Simulation summary

Formula, System, Method, Remark, (+3/+2) charge transition level above the VBM of In₀.₅Ga₀.₅As [eV]
indium vacancy near the interface between Al₂O₃ and As-terminated In₀.₅Ga₀.₅As(001), "8.4 Å into In₀.₅Ga₀.₅As from interface 2, lower As-terminated (001) In₀.₅Ga₀.₅As against Al₂O₃, site bonded to 4 As", r²SCAN, one site in one model; a metastable level in HSE06; the defect moves or rebonds away from this site; the same calculation in HSE06 missed its lab check, 0.05